Calculated properties

ZnSnSe3 (space group R-3) was studied in PBEsol, where its G_VRH equals 14.18 GPa, its aggregate Young's modulus Y (VRH) equals 37.07 GPa, its c11 equals 107.5 GPa, its c12 equals 41.94 GPa and its c13 equals 13.78 GPa.